[r²SCAN] Ba1 N4 W1 Zr1 (P2₁): formation energy = -1.16 eV/atom
[r2SCAN+U] Co3 K1 O4 (P3₁21): formation energy = -1.28 eV/atom
[r2SCAN+rVV10] Hf1 Mo2 O6 (P2₁/c): formation energy = -2.71 eV/atom
[r²SCAN] Au1 Ga1 O5 Pd2 (P2₁/m): formation energy = -0.84 eV/atom
[r2SCAN+rVV10] NaAl(CO₃)₂·10H₂O (P1̄): formation energy = -1.32 eV/atom
[r²SCAN] Nb13B2N5 (P3): formation energy = -0.90 eV/atom
[r²SCAN] Al3 Ga1 O6 (R3̄): formation energy = -2.99 eV/atom
[r²SCAN] Fe6 Sb1 Sr1 (P4/nmm): formation energy = -0.05 eV/atom
[r2SCAN+U] La1 Mn1 O4 Rh1 (P1̄): formation energy = -2.32 eV/atom
[r²SCAN] Ir3 La5 (R3̄m): formation energy = -0.70 eV/atom
[r²SCAN] La1 N3 Sc2 (Imm2): formation energy = -1.85 eV/atom
[r²SCAN] La13CoPdBi10Te3 (R3): formation energy = -1.31 eV/atom